Simulation summary

Calculations on A15 Mo3Sn (Pm-3n) with r²SCAN yield a bulk modulus of 230 GPa.